Simulation summary

RPBE predicts that C diffusion along the Σ13 (320)[001] symmetric tilt grain boundary in fcc Cu (remark: the same calculation in r2SCAN missed its lab check) has a ΔE_sub of C relative to the most stable C state there of 0.22 eV and an excess energy of C on an interstitial site over the most favorable C configuration there of 0.00 eV. RPBE//rev-vdW-DF2 predicts that CHNH2* dissociation to NH2* + CH* on Mo5Si3(110)-Si (remark: not checked against measurements) has a reaction energy for separately adsorbed reactants and products of -0.99 eV. BEEF-vdW on rev-vdW-DF2 geometries gives an ordered monolayer of the phosphonic acid C10H6F17O3P (R-PO(OH)2 → RPO3H* + H*, R = 1H,1H,2H,2H-perfluorodecyl, H* on a surface anion) on Al2O3(1-102) (α phase, clean surface) (remark: this kind of calculation missed its lab check; at one density or more, protons moved, so the layer isn't quite the equation's product) a packing density with the lowest energy per molecule among 2.05, 2.74 and 3.08 of 2.74 molecules/nm². binary-encounter-Bethe (BEB) theory on G0W0 levels//ωB97X-D3(BJ) gives gaseous AlH3(py) (name: trihydrido(pyridine)aluminium) (remark: not checked against measurements) an electron-impact TICS at 70 eV of 17.2 Å², an electron-impact TICS at 100 eV of 16.4 Å², an electron-impact TICS at 200 eV of 12.8 Å², an electron-impact TICS at 500 eV of 7.38 Å² and an electron-impact TICS at 1000 eV of 4.45 Å². optB88-vdW//rev-vdW-DF2 predicts that CO2 on the (001) face of Al/Cu-terminated η2-CuAl in the b < c < a setting (remark: the same calculation in rev-vdW-DF2 missed its lab check on binding energies) has a ΔG_ads (harmonic approximation, 200 °C, 10 Pa) of -0.52 eV, a ΔG_ads (harmonic approximation, 300 °C, 10 Pa) of -0.26 eV and a ΔG_ads (harmonic approximation, 400 °C, 10 Pa) of -0.01 eV. HSE06 hybrid DFT gives a Ga_Si-Ga_Si pair in 4H-carborundum (4H polytype, charge -1, spin 1/2, on the hexagonal site of Si and the hexagonal site of Si, about Cs symmetry, nucleus: Si with 4 C at 1.85 to 1.90 Å, 3.56 Å from the atom with the most spin, mean of 2 alike) (remark: the isotropic part lacks core polarization) an eigenvalue of A(²⁹Si) closest to zero of 8.27 MHz, an intermediate-magnitude principal value of the ²⁹Si hyperfine tensor of 8.65 MHz and a ²⁹Si A-tensor eigenvalue of greatest magnitude of 9.00 MHz. rev-vdW-DF2 predicts that HCOOH on CO-precovered Ir(111) (3.9 CO/nm²) (1.03 nm² cell) has a net QTAIM charge on the adsorbate of 0.03 e, a ΔΦ_ads of -0.52 eV and a maximum harmonic vibrational wavenumber of the adsorbate of 3028 cm^-1. LAK on r2SCAN geometries predicts that an O atom (bonded to 2 In and 2 Ga; to 2 In and 1 Ga without the defect; 2.38 Å from the defect) at an O vacancy holding one H (charge -1; as H on metal; the missing O was bonded to 1 In and 2 Ga; nearest metals Ga at 1.5 Å, In at 1.6 Å, Ga at 2.3 Å, Ga at 3.3 Å and In at 3.4 Å) in amorphous InGaO_x (In/Ga = 1/2) (remark: such values missed their lab check; a learned potential made the glass; metals trap two of the electrons, and in HSE06 such forms are almost never as stable as charge +1) has a C_Q(¹⁷O) of -2.65 MHz. RPBE on r2SCAN geometries predicts that Os_i in iridium monosilicide (IrSi) in Pnma (remark: not checked against measurements) has a solution energy of Os relative to bulk Os of 2.58 eV. HISS predicts that regular Si-Si bond + 2 F, near the SiO2/Si0.5Ge0.5(001) interface (Si0.5Ge0.5 strained to Si) (1.6 Å into the Si0.5Ge0.5 from interface 1) (remark: one site in one model; one charge is only metastable; the same calculation in HSE06 missed its lab check) has an E(+2/+1) − EV, with EV of Si0.5Ge0.5 of -0.49 eV. RPBE//rev-vdW-DF2 gives SiH2Cl2/Si-terminated TaSi2(10-12) with an F precoverage of 15.7 nm⁻² (1.53 nm² cell) (remark: the same calculation in rev-vdW-DF2 missed its lab check on clean surfaces; the surface itself rearranges; the layer rearranges into a lower form than its reference; it may split as it lands; an adsorbed state may be short-lived; the search may have missed a lower arrangement of the layer; may include a further rebuilding of the surface; it binds differently on the clean surface) a ΔΔE_ads vs. clean surface (positive = weaker binding) of 0.14 eV. HSE06 on r2SCAN geometries predicts that an In atom (bonded to 5 O and 1 H; to 6 O without the defect; 2.17 Å from the defect) at interstitial H (charge -1; as H on metal; nearest metals Zn at 1.7 Å, Ga at 2.0 Å, In at 2.2 Å, In at 2.3 Å and Zn at 2.9 Å) in In-Ga-Zn oxide (amorphous, 2:3:1 metal atomic ratio) (remark: such values missed their lab check, which had only other elements; a learned potential made the glass; usually not the lowest form at this charge) has a ¹¹⁵In quadrupolar coupling constant C_Q of -291 MHz. HSE06 hybrid DFT gives a Zr_Hf-Ba_Hf pair in monoclinic hafnium dioxide (charge -1, spin 1/2, about C1 symmetry, nucleus: Hf with 7 O at 1.98 to 2.31 Å, 2.29 Å from the atom with the most spin) (remark: this charge is never the stable one) a spin-up minus spin-down electron count in the atom's Voronoi cell of -0.013 electrons, a site-projected net spin of s character (PAW sphere) of -0.001 electrons, a p contribution to the site's PAW-sphere spin magnetisation of -0.001 electrons and a d-projected spin magnetization within the atom's PAW sphere of -0.012 electrons. r2SCAN with half a core hole gives an O atom (neighbours Ga at 1.87 Å (which has 5 O), Zn at 2.02 Å (4 O), Ga at 2.10 Å (5 O), In at 2.25 Å (5 O)) in In-Ga-Zn oxide (amorphous, 1:1:4 metal atomic ratio) (defect-free, quenched sample 6, 1 eV broadening, energy scale calibrated to ZnO's measured peak) (remark: such values missed their lab check; a learned potential made the glass) a rising-edge energy at 0.25 Mb in the O K-edge absorption spectrum of 531.98 eV, a spectral centroid Ec of the oxygen K-edge absorption in the range 528 to 548 eV of 539.34 eV, an O K-edge XANES peak energy (peak 1 of 2) of 534.3 eV and an O K-edge photoabsorption peak location (no. 2 of 2) of 539.3 eV. optB86b-vdW on r2SCAN geometries gives Ir_i in niobium metal (Nb) in Im-3m (remark: not checked against measurements) a solution energy of Ir relative to bulk Ir of 2.15 eV. optB88-vdW//rev-vdW-DF2 predicts that H2O* + Cl* → HCl* + OH* over Mo(321) at an Cl precoverage of 7.2 per nm² (1.11 nm² cell) (remark: the same calculation in rev-vdW-DF2 missed its lab check on clean surfaces' barriers; it binds differently on the clean surface) has a change in apparent activation energy relative to the clean surface, both measured from the gas phase of 0.71 eV. optB88-vdW//rev-vdW-DF2 predicts that the reaction NiCpN* → Ni(Cp)* + N* on Al-terminated Ni2Al3(10-11) (remark: this method puts whole depositions too far uphill) has a reaction energy for separately adsorbed reactants and products of -1.70 eV. PBE0-D3(BJ) on r2SCAN+rVV10 geometries gives the reaction Hf-O + H2O → Hf-OH + H-O of one molecule with one Hf-O bond in La2Hf2O7 (amorphous) (at one 2.27 Å bond picked as typical, with the attacked Hf bonded to 6 O, and the leaving O to 2 Hf and 2 La at angles of 90°, 97° and 171° to the bond) (remark: a learned potential made the glass) a computed Γ-point band gap of the cell before the molecule is introduced of 6.05 eV. r2SCAN meta-GGA gives W_i migration in rhodium monosilicide (RhSi) in Pnma (axes b < a < c) a Q_Bader(W), lowest-energy state of 0.56 e, a magnetic moment of W in the lowest-energy state of 0.46 μB, a ΔV_rel (ground state) of 24.1 Å³, a shortest W–Si interatomic distance in the most stable configuration of 2.47 angstrom and a shortest W–Rh interatomic distance in the most stable configuration of 2.48 angstrom. CCSD(T)//ωB97X-D3(BJ) predicts that the gas-phase ion-pair formation e⁻ + BCl2(dmae) → BCl2⁻ + dmae⁺ (rearranged) + e⁻ (dmae: 2-dimethylaminoethoxo) (remark: not checked against measurements) has a minimum energy thermochemically required for the reaction at 0 K of 9.68 eV. LAK ΔSCF on r2SCAN geometries predicts that an O atom (bonded to 3 Hf at 2.04 to 2.28 Å; 3.4 Å from the defect's centre; 5.2 Å into the amorphous HfO2 from the electrode's outer plane) at N on O's site (2.4 Å into the amorphous HfO2 from the electrode's outer plane) in a stack of a-HfO2 between two TiN(001) contacts (remark: atoms' shifts narrowly missed their lab check; one small model of the interface; the stack has a lower, rebuilt form; includes a wider rearrangement of the stack) has a defect-induced shift in the O 1s binding energy of the same atom of 0.51 eV. TASK on r2SCAN geometries gives MgZnO2 (Pmc21) with Cl on 6.25% of the O sites (2.6×10²¹ cm⁻³) (ordered alloy, periodic array of neutral dopants, site beside 2 Mg and 2 Zn, at the undoped r2SCAN lattice, site symmetry m, no spin-orbit coupling) (remark: not checked against measurements; another form is close in energy, and other methods may prefer it) a penetration of the Fermi level into the rigid conduction band of the undoped host filled with as many electrons of 1.484 eV and a DOS at the Fermi level in the rigid-band approximation (undoped host, same electron density) of 3.4e+21 per eV per cm³. ωB97M-V/SMD//B3LYP-D4 predicts that the fifth intermediate in the aqueous oxidation of the Cd-Te bond of Cd(OH)(H2O)2-TeH (a cluster model of CdTe) by H2O2 (3 further explicit waters, etchant at 1 mol/L, multistep oxidation; at this point: with the bond whole and a new group other than water on the metal after the oxidant has split) has a Cd-Te Wiberg bond order (bond to the leaving group) of 0.32, an IAO atomic charge at the Cd centre of 1.46 e and a charge of the departing Te atom in the intrinsic atomic orbital basis of 0.63 e. optB86b-vdW predicts that a bilayer of GaSe-type Ga2SSe (S-Ga-Ga-Se from the bottom) on GaSe in AbbA CbbC stacking (sites lettered from the bottom, anions in capitals, strained to a common lattice) (remark: not checked against measurements) has a dipole potential step (upper vacuum relative to lower vacuum) of 240.1 mV, an interlayer C-mode frequency (rigid-layer approximation) of 14.9 cm^-1 and an interlayer breathing mode frequency in the rigid-layer approximation of 25.2 cm^-1.